Calculated properties

CoPd$_{6}$V in P4/mmm; r²SCAN; electrons per atom (filled shells, V 3d): 3.7; band centre from the Fermi level (filled shells, V 3d): -2.10 eV; electrons per atom (filled shells, Co 3d): 7.5; band centre from the Fermi level (filled shells, Co 3d): -2.55 eV; electrons per atom (filled shells, Pd 4d): 9.3; band centre from the Fermi level (filled shells, Pd 4d): -2.96 eV
KNp$_{3}$O$_{9}$ in P1; r²SCAN+U; electrons per atom (filled shells, O 2p): 4.5; band centre from the valence band top (filled shells, O 2p): -2.94 eV
InLa$_{3}$Te$_{2}$ in Immm; r²SCAN+rVV10; electrons per atom (filled shells, In 5p): 2.2; band centre from the Fermi level (filled shells, In 5p): -0.81 eV; electrons per atom (filled shells, Te 5s): 1.6; band centre from the Fermi level (filled shells, Te 5s): -11.87 eV; electrons per atom (filled shells, Te 5p): 4.4; band centre from the Fermi level (filled shells, Te 5p): -3.60 eV
In$_{5}$Ir$_{2}$Ti$_{4}$ in P2/m; r²SCAN; electrons per atom (filled shells, In 5p): 2.3; band centre from the Fermi level (filled shells, In 5p): -3.33 eV
Al$_{6}$AuGd$_{2}$Si$_{4}$ in R$\bar{3}$m; r²SCAN; electrons per atom (filled shells, Al 3p): 2.0; band centre from the Fermi level (filled shells, Al 3p): -4.66 eV; electrons per atom (filled shells, Si 3p): 3.2; band centre from the Fermi level (filled shells, Si 3p): -3.41 eV
Ge$_{2}$La$_{5}$Rh in Pbam; r²SCAN; electrons per atom (filled shells, Ge 4s): 1.4; band centre from the Fermi level (filled shells, Ge 4s): -7.75 eV; electrons per atom (filled shells, Ge 4p): 3.0; band centre from the Fermi level (filled shells, Ge 4p): -1.57 eV
Cr$_{6}$ScSi$_{6}$ in P6/mmm; r²SCAN; electrons per atom (filled shells, Sc 3d): 2.0; band centre from the Fermi level (filled shells, Sc 3d): -2.58 eV; electrons per atom (filled shells, Cr 3d): 5.3; band centre from the Fermi level (filled shells, Cr 3d): -2.36 eV; electrons per atom (filled shells, Si 3p): 2.8; band centre from the Fermi level (filled shells, Si 3p): -4.01 eV
K$_{8}$Tl$_{10}$Zn in P4/nnc; r²SCAN; electrons per atom (filled shells, K 3p): 6.0; band centre from the valence band top (filled shells, K 3p): -15.48 eV; electrons per atom (filled shells, Zn 3d): 9.9; band centre from the valence band top (filled shells, Zn 3d): -7.29 eV; electrons per atom (filled shells, Tl 6s): 1.6; band centre from the valence band top (filled shells, Tl 6s): -5.70 eV
FeGeMoO$_{6}$ in P4$_{2}$nm; r²SCAN+U; electrons per atom (filled shells, Mo 4d): 3.5; band centre from the valence band top (filled shells, Mo 4d): -3.90 eV; electrons per atom (filled shells, O 2p): 5.0; band centre from the valence band top (filled shells, O 2p): -3.18 eV
HoNi2Ge2 in #139; r²SCAN; electrons per atom (filled shells, Ge 4p): 3.1; band centre from the Fermi level (filled shells, Ge 4p): -3.68 eV
CrMo$_{3}$Ta$_{4}$ in P4/mmm; r²SCAN; electrons per atom (filled shells, Ta 5d): 3.9; band centre from the Fermi level (filled shells, Ta 5d): -2.10 eV; electrons per atom (filled shells, Mo 4d): 5.3; band centre from the Fermi level (filled shells, Mo 4d): -2.03 eV; electrons per atom (filled shells, Cr 3d): 5.2; band centre from the Fermi level (filled shells, Cr 3d): -1.49 eV
AsCoO$_{6}$Rh in P$\bar{3}$1c; r²SCAN+U; electrons per atom (filled shells, As 4p): 1.1; band centre from the Fermi level (filled shells, As 4p): -6.41 eV; electrons per atom (filled shells, O 2p): 4.9; band centre from the Fermi level (filled shells, O 2p): -3.80 eV
Sn2CaBaO6 in Pmc21; r²SCAN; electrons per atom (filled shells, Ba 5p): 5.9; band centre from the valence band top (filled shells, Ba 5p): -9.95 eV; electrons per atom (filled shells, Sn 5s): 0.6; band centre from the valence band top (filled shells, Sn 5s): -6.47 eV; electrons per atom (filled shells, Sn 5p): 0.9; band centre from the valence band top (filled shells, Sn 5p): -3.69 eV
PdCr6S8 in R-3; r²SCAN; electrons per atom (filled shells, Pd 4d): 9.3; band centre from the valence band top (filled shells, Pd 4d): -1.34 eV; electrons per atom (filled shells, Cr 3d): 4.9; band centre from the valence band top (filled shells, Cr 3d): -2.88 eV; electrons per atom (filled shells, S 3p): 4.6; band centre from the valence band top (filled shells, S 3p): -4.16 eV
Fr$_{2}$SiTe$_{4}$ in C2/m; r²SCAN+rVV10; electrons per atom (filled shells, Si 3p): 2.5; electrons per atom (filled shells, Te 5s): 1.8; band centre from the valence band top (filled shells, Te 5s): -10.36 eV; electrons per atom (filled shells, Te 5p): 4.5; band centre from the valence band top (filled shells, Te 5p): -1.71 eV
AsK$_{2}$Tl in P2$_{1}$/m; r²SCAN+rVV10; electrons per atom (filled shells, K 3p): 6.0; band centre from the valence band top (filled shells, K 3p): -14.77 eV; electrons per atom (filled shells, Tl 6s): 1.6; band centre from the valence band top (filled shells, Tl 6s): -5.88 eV; electrons per atom (filled shells, Tl 6p): 1.8; electrons per atom (filled shells, As 4s): 1.7
Ca2Zn3Al4Sn in P-4m2; r²SCAN; electrons per atom (filled shells, Zn 3d): 9.9; band centre from the Fermi level (filled shells, Zn 3d): -7.76 eV; electrons per atom (filled shells, Al 3p): 2.9; band centre from the Fermi level (filled shells, Al 3p): -2.98 eV; electrons per atom (filled shells, Sn 5s): 1.3; band centre from the Fermi level (filled shells, Sn 5s): -8.33 eV
Cs2SnBr4Cl2 in C2/m; r²SCAN+rVV10; electrons per atom (filled shells, Cs 5p): 6.0; band centre from the valence band top (filled shells, Cs 5p): -6.47 eV; electrons per atom (filled shells, Sn 5s): 1.1; band centre from the valence band top (filled shells, Sn 5s): -7.56 eV; electrons per atom (filled shells, Sn 5p): 1.8; electrons per atom (filled shells, Br 4p): 5.5
RbAgAu2S2 in C2/m; r²SCAN+rVV10; electrons per atom (filled shells, S 3p): 4.8; band centre from the valence band top (filled shells, S 3p): -3.50 eV
FeGeNb$_{4}$ in P4/mcc; r²SCAN; electrons per atom (filled shells, Nb 4d): 4.2; band centre from the Fermi level (filled shells, Nb 4d): -2.05 eV; electrons per atom (filled shells, Fe 3d): 6.7; band centre from the Fermi level (filled shells, Fe 3d): -2.47 eV; electrons per atom (filled shells, Ge 4s): 1.2; band centre from the Fermi level (filled shells, Ge 4s): -9.56 eV
AgAl$_{3}$La in Cmcm; r²SCAN; electrons per atom (filled shells, Al 3p): 2.2; band centre from the Fermi level (filled shells, Al 3p): -2.96 eV
Sr2Ni4ZnAs3 in P-4m2; r²SCAN; electrons per atom (filled shells, As 4p): 4.2; band centre from the Fermi level (filled shells, As 4p): -3.84 eV
Nb$_{2}$O$_{7}$PrRb in Imma; r²SCAN; electrons per atom (filled shells, O 2p): 4.9; band centre from the valence band top (filled shells, O 2p): -2.10 eV
FeO$_{7}$P$_{2}$Sr in P2$_{1}$/c; r²SCAN+U; electrons per atom (filled shells, Fe 3d): 6.2; band centre from the valence band top (filled shells, Fe 3d): -3.24 eV; electrons per atom (filled shells, P 3p): 1.1; band centre from the valence band top (filled shells, P 3p): -6.83 eV; electrons per atom (filled shells, O 2p): 5.1; band centre from the valence band top (filled shells, O 2p): -4.45 eV
AgBr$_{4}$HgIn in C2/m; r²SCAN+rVV10; electrons per atom (filled shells, Ag 4d): 9.9; band centre from the valence band top (filled shells, Ag 4d): -2.83 eV; electrons per atom (filled shells, Hg 5d): 10; band centre from the valence band top (filled shells, Hg 5d): -5.55 eV; electrons per atom (filled shells, In 5s): 0.9; band centre from the valence band top (filled shells, In 5s): -6.78 eV
GeLaSe$_{3}$ in P2$_{1}$/c; r²SCAN+rVV10; electrons per atom (filled shells, Se 4p): 4.5; band centre from the valence band top (filled shells, Se 4p): -2.24 eV
CaCoRhB2 in I-4m2; r²SCAN; electrons per atom (filled shells, Co 3d): 7.9; band centre from the Fermi level (filled shells, Co 3d): -2.04 eV; electrons per atom (filled shells, Rh 4d): 8.2; band centre from the Fermi level (filled shells, Rh 4d): -4.13 eV; electrons per atom (filled shells, B 2p): 2.6; band centre from the Fermi level (filled shells, B 2p): -3.64 eV
ClLuMoO$_{4}$ in P$\bar{1}$; r²SCAN; electrons per atom (filled shells, O 2p): 4.7; band centre from the valence band top (filled shells, O 2p): -2.85 eV; electrons per atom (filled shells, Cl 3p): 5.5; band centre from the valence band top (filled shells, Cl 3p): -1.07 eV
BaI$_{4}$La in C2/c; r²SCAN+rVV10; electrons per atom (filled shells, Ba 5p): 6.0; band centre from the Fermi level (filled shells, Ba 5p): -15.97 eV; electrons per atom (filled shells, La 5d): 2.1; electrons per atom (filled shells, La 4f): 0.2; band centre from the Fermi level (filled shells, La 4f): -2.73 eV; electrons per atom (filled shells, I 5p): 5.5
CaRhZn$_{4}$ in F$\bar{4}$3m; r²SCAN; electrons per atom (filled shells, Rh 4d): 8.8; band centre from the Fermi level (filled shells, Rh 4d): -1.46 eV; electrons per atom (filled shells, Zn 3d): 10; band centre from the Fermi level (filled shells, Zn 3d): -7.35 eV
BaBr$_{6}$InRb in P$\bar{3}$1c; r²SCAN+rVV10; electrons per atom (filled shells, In 5p): 1.5; electrons per atom (filled shells, Br 4p): 5.6; band centre from the valence band top (filled shells, Br 4p): -0.98 eV
F$_{7}$Fr$_{2}$KMn$_{2}$ in I4/mmm; r²SCAN+U; electrons per atom (filled shells, K 3p): 6.0; band centre from the valence band top (filled shells, K 3p): -12.39 eV; electrons per atom (filled shells, Mn 3d): 5.1; band centre from the valence band top (filled shells, Mn 3d): -1.68 eV; electrons per atom (filled shells, F 2p): 5.8; band centre from the valence band top (filled shells, F 2p): -3.79 eV